DFT results

At the optB88-vdW//rev-vdW-DF2 level, IrF6 adsorbed on the (110) face of IrAl terminated by both aluminum and iridium and already bearing 15.6 iridium adatoms per square nanometer (A = 1.02 nm²) (remark: the same calculation in rev-vdW-DF2 missed its lab check on clean surfaces) shows an adsorption energy E_ads (negative = bound) of -2.73 eV.
According to optB88-vdW//rev-vdW-DF2, TiCpCl3 adsorbed on Si-terminated C54-TiSi2(111) precovered with 5.1 I per nm² (A = 1.36 nm²) (remark: the same calculation in rev-vdW-DF2 missed its lab check on clean surfaces) has an adsorption energy E_ads (negative = bound) of -0.75 eV and a change in adsorption energy relative to the clean surface (positive = weaker binding) of -0.04 eV.
According to HSE06-D3//r²SCAN+rVV10, H2 adsorbed on fluorinated rutile SnO2(110), with 4.7 terminal F and 4.7 bridging F per nm² (coverage 0.78 per nm², intact) (remark: not checked against measurements; depends on the slab's thickness) has an adsorption energy (negative if bound) of -0.09 eV.
At the rev-vdW-DF2 level, Ni(acac)2 adsorbed on Ni/Si-terminated NiSi(111) precovered with 2.6 N(CH3)2 per nm² (1.54 nm² cell, acac: acetylacetonate) (remark: this method missed its lab check on clean surfaces; the layer rearranges into a higher form than its reference, and a lower one may exist; an adsorbed state may be short-lived) shows an adsorption energy E_ads (negative = bound) of -0.90 eV and a change in adsorption energy relative to the clean surface (positive = weaker binding) of 1.57 eV.
At the vdW-DF2 level, aniline adsorbed on clean IrO2(110) (molecular adsorption, coverage 0.83 nm⁻²) (remark: the same calculation in r2SCAN+rVV10 missed its lab check; the thin slab distorts) shows an adsorption energy (negative if bound) of -2.68 eV.
At the rev-vdW-DF2//r²SCAN+rVV10 level, aniline adsorbed on AlN(10-10), with one OH on each top Al and one H on each top N (coverage 1.08 per nm², intact) (remark: not checked against measurements; the surface is metastable, as it has a lower form) shows an adsorption energy (negative if bound) of -0.66 eV.
At the HSE06-D3//r²SCAN+rVV10 level, SiMe3(NMe2) adsorbed on Si(100)-(2×1), with one Br on each dimer atom (molecular adsorption, coverage 0.85 nm⁻²) (remark: not checked against measurements) shows an adsorption energy (negative if bound) of -0.59 eV.
At the rev-vdW-DF2 level, SiH2I2 adsorbed on Si-terminated tetragonal MoSi2(112) precovered with 5.6 I per nm² (1.24 nm² cell) (remark: this method missed its lab check on clean surfaces; the surface itself rearranges; the search may have missed a lower arrangement of the layer) shows an adsorption energy E_ads (negative = bound) of -0.49 eV and a change in adsorption energy relative to the clean surface (positive = weaker binding) of 0.15 eV.
At the HSE06-D3//r²SCAN+rVV10 level, N2O adsorbed on fluorinated bixbyite In2O3(111) with 3.4 bridging F per nm² (molecular adsorption, coverage 0.56 nm⁻²) (remark: not checked against measurements) shows an adsorption energy (negative if bound) of -0.42 eV.
According to vdW-DF2, RuCp2 adsorbed on bare TiC(100) (coverage 0.82 per nm², intact) (remark: the same calculation in r2SCAN+rVV10 missed its lab check) has an adsorption energy (negative if bound) of -0.46 eV.
At the RPBE//rev-vdW-DF2 level, adsorbed HCOOH on Ir(211) with preadsorbed F at 12.8 atoms/nm² (A = 1.09 nm²) (remark: the same calculation in rev-vdW-DF2 missed its lab check on clean surfaces) shows an adsorption energy E_ads (negative = bound) of -0.23 eV and a change in adsorption energy relative to the clean surface (positive = weaker binding) of 0.25 eV.
According to RPBE//rev-vdW-DF2, Mo((CH3)3CN)2Cl2 adsorbed on Mo(110) precovered with 5.7 CH3 per nm² (A = 1.75 nm²) (remark: the same calculation in rev-vdW-DF2 missed its lab check on clean surfaces; a ligand has nearly left the adsorbed molecule) has an adsorption energy E_ads (negative = bound) of 1.44 eV.
At the RPBE-D3//r²SCAN+rVV10 level, CF adsorbed on α-cristobalite SiO2(101) with 2.4 OSiMe3 and 2.4 OH per nm² (coverage 0.61 per nm², intact) (remark: not checked against measurements; distant slab atoms move, so it may depend on the cell's size; one of several forms of this termination; at best metastable, as a reacted form is lower in r2SCAN+rVV10) shows an adsorption energy (negative if bound) of -0.23 eV.
According to r²SCAN+rVV10, trisilylamine adsorbed on GaN(0001), with OH on three in four of the top Ga atoms and H2O on the rest (molecular adsorption, coverage 0.95 nm⁻²) (remark: not checked against measurements; the slab has an unscreened polarization field; the surface is metastable, as it has a lower form) has an adsorption energy (negative if bound) of -0.49 eV.
At the HSE06-D3//r²SCAN+rVV10 level, ZrCl4/diamond(100)-2×1 (bare, symmetric dimers) (molecular adsorption, coverage 0.99 nm⁻²) (remark: the same calculation in r2SCAN+rVV10 missed its lab check; partly dissociated, with a bond stretched by over 18%) shows an adsorption energy (negative if bound) of -1.97 eV.
At the r²SCAN+rVV10 level, RuCp2 adsorbed on a free monolayer of MoSe2 (coverage 0.66 per nm², intact) (remark: not checked against measurements) shows an adsorption energy (negative if bound) of -0.47 eV.
At the rev-vdW-DF2 level, Cu(hfac)2 adsorbed on Al-terminated θ-CuAl2(001) precovered with 10.9 H per nm² (1.83 nm² cell, hfac: hexafluoroacetylacetonate) (remark: this method missed its lab check on clean surfaces; the surface itself rearranges; the layer rearranges into a higher form than its reference, and a lower one may exist; it may split as it lands) shows an adsorption energy E_ads (negative = bound) of -4.78 eV and a change in adsorption energy relative to the clean surface (positive = weaker binding) of 1.38 eV.
At the HSE06-D3//r²SCAN+rVV10 level, InMe3 adsorbed on bare amorphous Al2O3 (molecular adsorption, coverage 0.90 nm⁻²) (remark: not checked against measurements; partly dissociated, with a bond stretched by over 18%; one small patch, and a learned potential made the glass; at best metastable, as a reacted form is lower in r2SCAN+rVV10) shows an adsorption energy (negative if bound) of -1.86 eV.
According to rev-vdW-DF2, AlH(CH3)2 on the Al/Co-terminated (110) surface of CoAl at an initial Cl coverage of 6.6 atoms nm⁻² (A = 0.91 nm²) (remark: this method missed its lab check on clean surfaces) has an adsorption energy E_ads (negative = bound) of -1.98 eV.
At the rev-vdW-DF2 level, SiCl2I2 on Co/Si-terminated CoSi2(110) (remark: this method missed its lab check) shows an adsorption energy E_ads (negative = bound) of -1.00 eV and a formation energy referenced to gas-phase HCl, SiH4, HI and H2 of -3.86 eV.
According to rev-vdW-DF2, AlH(CH3)I adsorbate on Al/Cu-terminated η2-CuAl(001) slab (axes b < c < a) (remark: this method missed its lab check) has an adsorption energy E_ads (negative = bound) of -2.19 eV and a ΔE_form (ref. Al(s), CH4(g), HI(g), H2(g)) of -2.09 eV.
According to optB88-vdW//rev-vdW-DF2, MoOBr/Mo3Si(110) (Si-terminated, Si precoverage 17.7 nm⁻²) (A = 1.35 nm²) (remark: the same calculation in rev-vdW-DF2 missed its lab check on clean surfaces; the surface itself rearranges; the search may have missed a lower arrangement of the layer) has an adsorption energy E_ads (negative = bound) of -5.16 eV and a change in adsorption energy relative to the clean surface (positive = weaker binding) of 0.01 eV.
At the rev-vdW-DF2//r²SCAN+rVV10 level, O2 on hydroxylated m-ZrO2(-111) (2.3 terminal OH, 2.3 bridging OH, 2.3 H2O per nm²) (molecular adsorption, coverage 0.75 nm⁻²) (remark: not checked against measurements) shows an adsorption energy (negative if bound) of -0.16 eV.
At the rev-vdW-DF2 level, SiH3(NiPr2) on the bare aluminum (111) surface (molecular adsorption, coverage 0.91 nm⁻²) (remark: the same calculation in r2SCAN+rVV10 missed its lab check) shows an adsorption energy (negative if bound) of -0.55 eV.